DFT-r2SCAN predicts that Ag8SSe2 [No. 8] has a mean Bader charge (Ag) of 0.22 e, a mean Bader charge (Se) of -0.54 e and a mean Bader charge (S) of -0.71 e.
DFT-r2SCAN gives Au14SnZn [No. 123] an electrons per atom (filled shells, Sn 5p) of 3.0 and a band centre from the Fermi level (filled shells, Sn 5p) of -4.51 eV.
DFT-r2SCAN predicts that CoHf4S8 [No. 12] has a sizes of spin moments (with spin-orbit coupling, Co) of 1.85 μB and a net spin moment (with spin-orbit coupling) of 1.89 μB per formula unit.
r2SCAN+rVV10 predicts that SiTe4Y5 [No. 87] has a states at Fermi level with spin-orbit coupling of 0.48 per eV per atom.
DFT-r2SCAN gives Cu2Hf2Ni5 [No. 12] a width of hyperbolic range of 0.00 eV and a mean interband ε2 from 800 to 2500 nm of 47.
DFT-r2SCAN gives the 121Sb Mössbauer spectrum of PdCu4Sb [F-43m] an isomer shift against InSb (Sb) of -0.70 mm/s and a quadrupole coupling (Sb) of 0.00 mm/s.
r2SCAN+U predicts that Mn3O8V [No. 36] has a bulk over shear modulus of 1.91, a longitudinal sound speed of 7.46 km/s, a transverse sound speed of 4.14 km/s, a mean sound speed of 4.61 km/s, a Debye temperature of 632 K and a minimum lattice thermal conductivity of 1.9 W/(m K).
r2SCAN+rVV10 gives PaS4Tl5 [No. 12] a mean Bader basin volume (Tl) of 30.6 Å³, a mean Bader basin volume (Pa) of 20.4 Å³ and a mean Bader basin volume (S) of 27.7 Å³.
DFT-r2SCAN predicts that AlGeLi3O5 [No. 33] has a gap slope with pressure of 43.4 meV/GPa, a calculated gap slope with log volume of -3.70 eV, a calculated least direct gap slope with log volume of -2.85 eV and a hydrostatic bulk modulus of 85.2 GPa.
DFT-r2SCAN gives Al3CuLa3Sn2 [No. 189] a formation energy of -0.6 eV per atom.
r2SCAN+U predicts that ClFFe [No. 131] has a hole mass (in the ab plane) of 14 m_e.
DFT-r2SCAN predicts that YMg9Zn3 [C2/m] has a width of hyperbolic range of 0.00 eV and a mean interband ε2 from 800 to 2500 nm of 63.